DFT results

Q: What does HSE06 on r2SCAN geometries give for a Zn atom (neighbours O at 1.95, 1.98, 1.98 and 1.99 Å; H at 1.94 Å; nearest metal Ga at 2.95 Å; 1.94 Å from the defect) at interstitial H (charge 0; as H on metal; nearest metals Zn at 1.8 Å, Zn at 1.9 Å, Ga at 2.5 Å, Zn at 2.8 Å and Ga at 3.2 Å) in a-InGaZnO4 cooled at a rate of 3 × 10¹² K/s (remark: a learned potential made the glass; the structure isn't a minimum in HSE06; the isotropic part lacks core polarization; this form is never the stable one in HSE06)?
A: The A_iso(⁶⁷Zn) is -27.1 MHz, the ⁶⁷Zn hyperfine principal value (smallest in magnitude) is -15.2 MHz, the intermediate-magnitude ⁶⁷Zn A-tensor principal component is -30.1 MHz and the principal ⁶⁷Zn hyperfine coupling constant of largest magnitude is -36.0 MHz.

Task: estimate the r2SCAN result for a Zn atom (neighbours O at 1.89, 1.96, 2.05 and 2.11 Å; H at 1.77 Å; nearest metal In at 3.01 Å; 1.77 Å from the defect) at an O vacancy holding two H (charge +1; as two H on metals; the missing O was bonded to 2 In and 1 Zn; nearest metals Zn at 1.8 Å, In at 2.1 Å, In at 2.2 Å, In at 3.2 Å and In at 3.4 Å) in amorphous In-Zn-O with In:Zn = 1:1 (remark: a learned potential made the glass; the structure isn't a minimum in HSE06; the isotropic part lacks core polarization; this form is never the stable one in HSE06).
Answer: A_iso(⁶⁷Zn) -40.8 MHz, ⁶⁷Zn hyperfine principal value (smallest in magnitude) -22.2 MHz, intermediate-magnitude ⁶⁷Zn A-tensor principal component -47.6 MHz and principal ⁶⁷Zn hyperfine coupling constant of largest magnitude -52.5 MHz

Task: estimate the r2SCAN result for a Zn atom (neighbours O at 1.93, 1.99, 2.01 and 2.12 Å; H at 1.68 Å; nearest metal In at 3.06 Å; 1.68 Å from the defect) at interstitial H (charge 0; as H on metal; nearest metals Zn at 1.7 Å, Ga at 2.5 Å, In at 2.8 Å, Ga at 2.9 Å and In at 2.9 Å) in amorphous In-Ga-Zn-O (In:Ga:Zn = 3:2:1) (remark: a learned potential made the glass; the isotropic part lacks core polarization; this form is never the stable one in HSE06).
Answer: A_iso(⁶⁷Zn) -65.6 MHz, ⁶⁷Zn hyperfine principal value (smallest in magnitude) -44.0 MHz, intermediate-magnitude ⁶⁷Zn A-tensor principal component -64.5 MHz and principal ⁶⁷Zn hyperfine coupling constant of largest magnitude -88.4 MHz

Task: estimate the LAK on r2SCAN geometries result for a Zn atom (neighbours O at 1.95, 1.99, 2.03 and 2.06 Å; H at 1.72 Å; nearest metal Zn at 2.84 Å; 1.72 Å from the defect) at interstitial H (charge 0; as H on metal; nearest metals Zn at 1.7 Å, Zn at 1.9 Å, Zn at 2.7 Å, In at 3.0 Å and Zn at 3.1 Å) in amorphous In-Ga-Zn oxide (In:Ga:Zn = 3:1:2) (remark: a learned potential made the glass; the structure isn't a minimum in HSE06; the isotropic part lacks core polarization; this form is never the stable one in HSE06).
Answer: A_iso(⁶⁷Zn) -3.7 MHz, ⁶⁷Zn hyperfine principal value (smallest in magnitude) -8.4 MHz, intermediate-magnitude ⁶⁷Zn A-tensor principal component 16.3 MHz and principal ⁶⁷Zn hyperfine coupling constant of largest magnitude -19.1 MHz

Q: What does HSE06 on r2SCAN geometries give for a Zn atom (neighbours O at 1.94, 1.94 and 1.99 Å; nearest metal Zn at 2.63 Å; 1.73 Å from the defect) at an O vacancy (charge +1; the missing O was bonded to 3 Zn; nearest metals Zn at 1.7 Å, Zn at 1.8 Å, Zn at 2.1 Å, Zn at 2.9 Å and Zn at 3.2 Å) in amorphous In-Zn-O with In:Zn = 1:2 (remark: not checked against measurements; a learned potential made the glass; it may ionize in a larger cell; the isotropic part lacks core polarization; this form is never the stable one in HSE06)?
A: The A_iso(⁶⁷Zn) is 248 MHz, the ⁶⁷Zn hyperfine principal value (smallest in magnitude) is 237 MHz, the intermediate-magnitude ⁶⁷Zn A-tensor principal component is 238 MHz and the principal ⁶⁷Zn hyperfine coupling constant of largest magnitude is 270 MHz.

Task: estimate the LAK on r2SCAN geometries result for the metal with the most spin at an O vacancy (charge +1) in amorphous In-Zn-O with In:Zn = 1:3 (remark: not checked against measurements; a learned potential made the glass; the isotropic part lacks core polarization; such forms are almost never the stable ones; most sites may ionize in a larger cell; some sites ionize in HSE06).
Answer: isotropic ⁶⁷Zn hyperfine coupling (mean over 10 sites where that is Zn) 260 MHz, isotropic ⁶⁷Zn hyperfine coupling (lowest of 10 sites where that is Zn) 158 MHz, isotropic ⁶⁷Zn hyperfine coupling (highest of 10 sites where that is Zn) 367 MHz and scatter (1σ) of the isotropic ⁶⁷Zn hyperfine coupling (over 10 sites where that is Zn) 62 MHz

Task: estimate the LAK on r2SCAN geometries result for a Zn atom (neighbours O at 1.95, 1.97, 1.98 and 2.10 Å; nearest metal Zn at 2.69 Å; 5.27 Å from the defect) at an O vacancy (charge +1; the missing O was bonded to 4 Zn; nearest metals Zn at 1.8 Å, Zn at 1.9 Å, Zn at 2.4 Å, Zn at 3.0 Å and Zn at 3.1 Å) in amorphous Ga-Zn-O with Ga:Zn = 1:5 (remark: not checked against measurements; a learned potential made the glass; the isotropic part lacks core polarization; this form is never the stable one in HSE06).
Answer: A_iso(⁶⁷Zn) 9.5 MHz, ⁶⁷Zn hyperfine principal value (smallest in magnitude) 8.9 MHz, intermediate-magnitude ⁶⁷Zn A-tensor principal component 9.1 MHz and principal ⁶⁷Zn hyperfine coupling constant of largest magnitude 10.6 MHz

Q: What does HSE06 on r2SCAN geometries give for a Zn atom (neighbours O at 1.94, 1.96 and 2.10 Å; nearest metal In at 2.94 Å; 4.8 Å from the defect) with the most spin in its sphere at an O vacancy holding one H (charge 0; as H on metal; the missing O was bonded to 1 In and 2 Zn; nearest metals Zn at 1.8 Å, In at 2.2 Å, Zn at 2.5 Å, Zn at 2.8 Å and Zn at 3.0 Å) in amorphous In-Ga-Zn oxide (In:Ga:Zn = 1:3:6) (remark: not checked against measurements; a learned potential made the glass; it may ionize in a larger cell; the isotropic part lacks core polarization; this form is never the stable one in HSE06)?
A: The A_iso(⁶⁷Zn) is 330 MHz, the ⁶⁷Zn hyperfine principal value (smallest in magnitude) is 320 MHz, the intermediate-magnitude ⁶⁷Zn A-tensor principal component is 321 MHz and the principal ⁶⁷Zn hyperfine coupling constant of largest magnitude is 348 MHz.

Task: estimate the r2SCAN result for a Zn atom (neighbours O at 1.98, 2.02 and 2.05 Å; H at 1.89 Å; nearest metal Zn at 2.82 Å; 1.89 Å from the defect) at an O vacancy holding two H (charge +1; as two H on metals; the missing O was bonded to 4 Zn; nearest metals Zn at 1.8 Å, Zn at 1.9 Å, Zn at 1.9 Å, Zn at 2.1 Å and Ga at 3.5 Å) in amorphous In-Ga-Zn-O (In:Ga:Zn = 5:1:6) (remark: a learned potential made the glass; the structure isn't a minimum in HSE06; the isotropic part lacks core polarization; this form is never the stable one in HSE06).
Answer: A_iso(⁶⁷Zn) -9.9 MHz, ⁶⁷Zn hyperfine principal value (smallest in magnitude) -2.0 MHz, intermediate-magnitude ⁶⁷Zn A-tensor principal component -13.0 MHz and principal ⁶⁷Zn hyperfine coupling constant of largest magnitude -14.7 MHz

Task: estimate the HSE06 on r2SCAN geometries result for a Zn atom (neighbours O at 1.88, 1.92, 2.00 and 2.12 Å; nearest metal Ga at 2.81 Å; 7.08 Å from the defect) at an O vacancy holding one H (charge 0; as H on metal; the missing O was bonded to 2 Ga and 1 Zn; nearest metals Zn at 1.8 Å, Ga at 1.8 Å, Ga at 2.4 Å, Ga at 3.0 Å and Ga at 3.3 Å) in amorphous Ga-Zn-O with Ga:Zn = 2:1 (remark: not checked against measurements; a learned potential made the glass; the isotropic part lacks core polarization; this form is never the stable one in HSE06).
Answer: A_iso(⁶⁷Zn) 16.2 MHz, ⁶⁷Zn hyperfine principal value (smallest in magnitude) 15.5 MHz, intermediate-magnitude ⁶⁷Zn A-tensor principal component 15.6 MHz and principal ⁶⁷Zn hyperfine coupling constant of largest magnitude 17.4 MHz

Q: What does HSE06 on r2SCAN geometries give for a Zn atom (neighbours O at 1.88, 1.91 and 1.97 Å; nearest metal Ga at 2.88 Å; 2.0 Å from the defect) at an O vacancy (charge +1; the missing O was bonded to 1 Ga and 3 Zn; nearest metals Ga at 1.6 Å, Zn at 2.0 Å, Zn at 2.1 Å, Zn at 2.3 Å and Zn at 3.3 Å) in amorphous In-Ga-Zn-O (In:Ga:Zn = 1:1:2) (remark: not checked against measurements; a learned potential made the glass; the isotropic part lacks core polarization; this form is never the stable one in HSE06)?
A: The A_iso(⁶⁷Zn) is 24.4 MHz, the ⁶⁷Zn hyperfine principal value (smallest in magnitude) is 17.2 MHz, the intermediate-magnitude ⁶⁷Zn A-tensor principal component is 21.8 MHz and the principal ⁶⁷Zn hyperfine coupling constant of largest magnitude is 34.2 MHz.

Q: What does r2SCAN give for a Zn atom (neighbours O at 2.00, 2.00, 2.02 and 2.36 Å; nearest metal Zn at 2.73 Å; 2.25 Å from the defect) with the most spin in its sphere at an O vacancy (charge +1; the missing O was bonded to 4 Zn; nearest metals Zn at 1.8 Å, Zn at 2.2 Å, Zn at 2.2 Å, Zn at 2.5 Å and Zn at 3.3 Å) in amorphous Ga-Zn-O with Ga:Zn = 1:2 (remark: not checked against measurements; a learned potential made the glass; it may ionize in a larger cell; the isotropic part lacks core polarization; this form is never the stable one in HSE06)?
A: The A_iso(⁶⁷Zn) is 203 MHz, the ⁶⁷Zn hyperfine principal value (smallest in magnitude) is 197 MHz, the intermediate-magnitude ⁶⁷Zn A-tensor principal component is 201 MHz and the principal ⁶⁷Zn hyperfine coupling constant of largest magnitude is 211 MHz.

Q: What does r2SCAN give for a Zn atom (neighbours O at 1.94, 2.01, 2.05 and 2.19 Å; H at 1.78 Å; nearest metal Ga at 2.90 Å; 1.78 Å from the defect) at interstitial H (charge 0; as H on metal; nearest metals Zn at 1.8 Å, Ga at 2.2 Å, In at 3.2 Å, In at 3.3 Å and Ga at 3.3 Å) in amorphous In-Ga-Zn-O (In:Ga:Zn = 1:2:1) (remark: a learned potential made the glass; the structure isn't a minimum in HSE06; the isotropic part lacks core polarization; this form is never the stable one in HSE06)?
A: The A_iso(⁶⁷Zn) is -51.1 MHz, the ⁶⁷Zn hyperfine principal value (smallest in magnitude) is -36.8 MHz, the intermediate-magnitude ⁶⁷Zn A-tensor principal component is -52.3 MHz and the principal ⁶⁷Zn hyperfine coupling constant of largest magnitude is -64.3 MHz.

Task: estimate the r2SCAN result for a Zn atom (neighbours O at 1.96, 1.97, 1.97 and 1.98 Å; H at 2.09 Å; nearest metal Zn at 2.96 Å; 2.09 Å from the defect) at interstitial H (charge 0; as H on metal; nearest metals Zn at 1.8 Å, Zn at 2.1 Å, Ga at 2.4 Å, Zn at 2.4 Å and Zn at 2.9 Å) in amorphous In-Ga-Zn oxide (In:Ga:Zn = 1:1:4) (remark: a learned potential made the glass; the isotropic part lacks core polarization; this form is never the stable one in HSE06).
Answer: A_iso(⁶⁷Zn) -18.5 MHz, ⁶⁷Zn hyperfine principal value (smallest in magnitude) -13.8 MHz, intermediate-magnitude ⁶⁷Zn A-tensor principal component -20.6 MHz and principal ⁶⁷Zn hyperfine coupling constant of largest magnitude -21.1 MHz

Q: What does r2SCAN give for a Zn atom (neighbours O at 1.94, 1.96, 1.96 and 2.14 Å; nearest metal Zn at 2.82 Å; 1.97 Å from the defect) at an O vacancy (charge +1; the missing O was bonded to 2 In and 2 Zn; nearest metals Zn at 2.0 Å, In at 2.3 Å, Zn at 2.5 Å, In at 2.9 Å and Zn at 3.3 Å) in amorphous In-Zn-O with In:Zn = 1:5 (remark: not checked against measurements; a learned potential made the glass; it may ionize in a larger cell; the isotropic part lacks core polarization; this form is never the stable one in HSE06)?
A: The A_iso(⁶⁷Zn) is 50.3 MHz, the ⁶⁷Zn hyperfine principal value (smallest in magnitude) is 47.0 MHz, the intermediate-magnitude ⁶⁷Zn A-tensor principal component is 49.0 MHz and the principal ⁶⁷Zn hyperfine coupling constant of largest magnitude is 55.0 MHz.

Q: What does r2SCAN give for a Zn atom (neighbours O at 1.90 and 1.98 Å; H at 1.61 Å; nearest metal In at 2.82 Å; 1.61 Å from the defect) at an O vacancy holding one H (charge 0; as H on metal; the missing O was bonded to 2 In and 1 Zn; nearest metals Zn at 1.8 Å, In at 2.1 Å, In at 2.4 Å, Zn at 2.9 Å and Ga at 3.6 Å) in amorphous In-Ga-Zn-O (In:Ga:Zn = 2:1:2) (remark: not checked against measurements; a learned potential made the glass; the isotropic part lacks core polarization; this form is never the stable one in HSE06)?
A: The A_iso(⁶⁷Zn) is 129 MHz, the ⁶⁷Zn hyperfine principal value (smallest in magnitude) is 117 MHz, the intermediate-magnitude ⁶⁷Zn A-tensor principal component is 119 MHz and the principal ⁶⁷Zn hyperfine coupling constant of largest magnitude is 151 MHz.